Crystal & Space group & System & Theory & Result \\
\hline
monoclinic SnCd8Be7Ge16P32 & C2 & no spin & r2SCANh & calculated band gap 0.3 eV \\
rhombohedral Ga3Co2Fe3 & R3m & - & r2SCAN meta-GGA & formation energy -0.1 eV/atom \\
tetragonal Pd7MgAs2 & I4/mmm & - & r2SCAN meta-GGA & magnetic moment 0.0 μB/atom \\
monoclinic ZrLi2O3 & C2/m & - & r2SCAN meta-GGA & magnetic moment 0.0 μB/atom \\